crystal	case	theory	remark	¹⁷O C_Q [MHz]
InGaZnO$_{4}$ (amorphous, low density, 4.75 g/cm³)	O atom (bonded to 2 In and 1 Ga at 1.91 to 2.12 Å), defect-free, quenched sample 8	r2SCAN with semicore states	such values missed their lab check; a learned potential made the glass	5.98